We ran LAK on r2SCAN geometries on a Zn atom (bonded to 4 O; to 5 O without the defect; 3.42 Å from the defect) at an O vacancy holding one H (charge -1; as H on metal; the missing O was bonded to 2 In, 1 Ga and 1 Zn; nearest metals Zn at 1.6 Å, In at 2.0 Å, In at 2.7 Å, Ga at 3.3 Å and Zn at 3.4 Å) in reduced-density amorphous InGaZnO4 (ρ = 5.53 g cm⁻³) (remark: such values missed their lab check; a learned potential made the glass; metals trap two of the electrons, and in HSE06 such forms are almost never as stable as charge +1; includes a lasting rearrangement of the glass; the sign means little, as η is near 1) and found that its quadrupole coupling C_Q of ⁶⁷Zn is -21.0 MHz.